DFT results

r2SCAN+SOC run on YRuAl11 in P-1, neutral Y_{Al} (next to 10 Al), 26-atom host supercell, chemical potentials taken from the elemental phases (remark: doubtful: it includes the strain energy of another functional's geometry) finished: E_form = 0.95 eV
PBEsol run on LaCu7O12 in Im-3, neutral V_{Cu} (6-fold site), 40-atom host supercell, chemical potentials taken from the elemental phases finished: E_form = 3.67 eV
PBEsol run on CaAu2Zn5 in Immm, neutral C_{i}, 24-atom host supercell, chemical potentials taken from the elemental phases finished: E_form = 2.54 eV
vdW-DF-C09 run on ordered In0.75Ga0.25Sb in C2, neutral V_{In} (site 2 of 2), 24-atom host supercell, chemical potentials taken from the elemental phases (remark: doubtful: it includes the strain energy of another functional's geometry) finished: E_form = 0.99 eV
PBEsol run on Ba2Au3InGa4 in P-4m2, neutral Ga_{Au} (5-fold site), 30-atom host supercell, chemical potentials taken from the elemental phases finished: E_form = 0.31 eV
r2SCAN run on Ba4Ni in Fdd2, neutral V_{Ba} (14-fold site), in the nickel-rich limit, using a cell of 30 atoms finished: E_form = 1.82 eV
PBEsol run on MgMoPd6 in P4/mmm, neutral Mo_{Pd} (next to 2 Mg, 2 Mo and 8 Pd), 32-atom host supercell, chemical potentials taken from the elemental phases finished: E_form = 0.91 eV
r2SCAN run on Cs3RbK2Bi2 in P3m1, neutral V_{K} (9-fold site), 32-atom host supercell, chemical potentials taken from the elemental phases finished: E_form = 1.30 eV
MACE-MPA-0 (machine-learned potential) run on TaNiTe2 in Pmna, neutral Ta_{i}, 32-atom host supercell, chemical potentials taken from the elemental phases (remark: doubtful: it includes the strain energy of another functional's geometry) finished: E_form = 2.23 eV
PET-OMAD-S (machine-learned potential) run on Ba2Pd6SnP in R-3m, neutral Sn-on-Pd antisite, 30-atom cell, from the pure elements finished: E_form = 0.56 eV
MACE-MPA-0 (machine-learned potential) run on LiBa3Ru2O9 in P-3m1, neutral Ba vacancy (site 1 of 2), 30-atom cell, from the pure elements finished: E_form = 7.23 eV
HSE06 run on Pd2Se3 in R-3c, neutral V_{Pd}, in the selenium-rich limit, using a cell of 30 atoms (remark: doubtful: it includes the strain energy of another functional's geometry) finished: E_form = 0.74 eV
HSE06 run on AgCuFe2O4 in P-6m2, neutral Cu_{Fe}, 32-atom host supercell, chemical potentials taken from the elemental phases (remark: doubtful: it includes the strain energy of another functional's geometry) finished: E_form = 3.53 eV
HSE06 run on MnCl4 in P2/c, neutral V_{Cl} (1-fold site), in the chlorine-rich limit, using a cell of 30 atoms (remark: doubtful: it includes the strain energy of another functional's geometry) finished: E_form = -0.34 eV
r2SCAN run on GaAl3PAs3 in P3m1, neutral V_{Ga}, 32-atom host supercell, chemical potentials taken from the elemental phases (remark: doubtful) finished: E_form = 3.81 eV
PBEsol run on Ca2CoNi3P4 in P-4m2, neutral Ca-on-Co antisite, 40-atom cell, from the pure elements finished: E_form = 1.35 eV
HSE06 run on YGa2AlN4 in Pmm2, neutral Al_{Y}, 32-atom host supercell, chemical potentials taken from the elemental phases finished: E_form = -0.03 eV
rMS-RPBEl run on Mg2Sc2Pd in I4/mmm, neutral Sc_{Pd}, 25-atom host supercell, chemical potentials taken from the elemental phases (remark: doubtful: it includes the strain energy of another functional's geometry) finished: E_form = 2.74 eV
PBEsol run on In4NP3 in Amm2, neutral V_{P} (site 2 of 2), 32-atom host supercell, chemical potentials taken from the elemental phases finished: E_form = 1.22 eV
BEEF-vdW run on Sc6SnSe5 in C2/m, neutral V_{Se} (site 1 of 3), 36-atom host supercell, chemical potentials taken from the elemental phases (remark: doubtful: it includes the strain energy of another functional's geometry) finished: E_form = 3.58 eV
rVV10 run on In3Ga3Se5Te in P3m1, neutral In-on-Ga antisite (site 2 of 3), 48-atom cell, from the pure elements finished: E_form = 0.11 eV
r2SCAN run on Zn6S2SeTe3 in Cm, neutral Se-on-Te antisite (site 2 of 3), 36-atom cell, from the pure elements finished: E_form = -0.61 eV
HSE06 run on La14YAl in P4/mmm, neutral Al_{La} (site 1 of 5), 32-atom host supercell, chemical potentials taken from the elemental phases (remark: doubtful: it includes the strain energy of another functional's geometry) finished: E_form = -0.65 eV
PBEsol run on SrS2 in C2/c, neutral S vacancy, 24-atom cell, Sr-rich finished: E_form = -1.35 eV